With PBEsol, we obtain for Cs2ZnSiTe4 (#121) a C13 of 7.14 GPa, a C33 of 60.13 GPa, a C44 of 7.88 GPa, a Poisson's ratio (Voigt–Reuss–Hill average) of 0.288, a longitudinal wave velocity of the polycrystalline aggregate of 2.461 km/s and a transverse wave speed cT in a polycrystalline solid of 1.342 km/s.
Calculations on Cr2AlC (chromium aluminum carbide) (#12) with MS-PBEl (remark: doubtful) yield an average volume per atom of 11 Å3/atom.
Calculations on rocksalt hafnium carbide (+1% uniaxial strain parallel to [110]) with r²SCAN yield a frequency of the lowest Γ-point optical mode (negative values denote imaginary frequencies) of 405.8 cm^-1, a total EPC strength λ of 0.198 and an electronic mean free path at T = 300 K of 22.82 nm.
Calculations on ordered Ba0.5Ca0.5AgSn (#44) (-2.25% biaxial strain parallel to (100), zero out-of-plane strain) with r²SCAN yield a frequency of the lowest Γ-point optical mode (negative values denote imaginary frequencies) of 51.81 cm^-1.
With SevenNet-l3i5 (machine-learned potential), we obtain for KCaAs (#129) an average volume per atom of 34 Å3/atom.
Calculations on V2SiSb3 (#115) (in the Ti2SiSb3 lattice) with PBEsol yield a mean density of states in a window of roughly ±0.2 eV centred on EF of 0.669 states/eV per atom, a polarization-averaged intraband plasma energy of 2.237 eV, an ab-plane unscreened plasma frequency of 2.307 eV, a free-carrier plasma energy in the c direction of 2.092 eV, a bulk resistivity × MFP, directional mean of 24.63 10⁻¹⁶ Ω m² and a basal-plane ρλ of 22.48 10⁻¹⁶ Ω m².
Calculations on B4Al3NP6 (R3m) with SevenNet-0 (machine-learned potential) yield a ΔEf of -0.4 eV per atom.
Calculations on Mo4AlC2As (P-6m2) with r²SCAN yield a ΔEf of -0.1 eV per atom.
Calculations on Ru2PtCuAl2 (#5) with HSE06 yield a calculated energy gap of 0.0 eV.
Calculations on RbAlSi (#187) with PET-OMAD-S (machine-learned potential) yield a ΔEf of 0.0 eV per atom.
Calculations on NbNi3 (#59) (+1% uniaxial strain parallel to [010]) with r²SCAN yield a frequency of the lowest Γ-point optical mode (negative values denote imaginary frequencies) of 142.9 cm^-1.
Calculations on CaRhGe3 (#107) with HSE06 yield a mean density of states in a window of roughly ±0.2 eV centred on EF of 0.281 states/eV per atom.